Computed values

Hf4NbZn5 in P4/mmm
functional: r²SCAN
field gradient Vzz (Nb): -0.76 ×10²¹ V/m²
field gradient's asymmetry (Nb): 0.00
quadrupole coupling size (Nb): 5.87 MHz
highest NQR line (Nb): 0.978 MHz

CsNiCl3-type cesium cadmium tribromide
functional: r2SCAN+rVV10
field gradient Vzz (Br): -14.4 ×10²¹ V/m²
field gradient's asymmetry (Br): 0.37
quadrupole coupling size (Br): 107 MHz
highest NQR line (Br): 54.9 MHz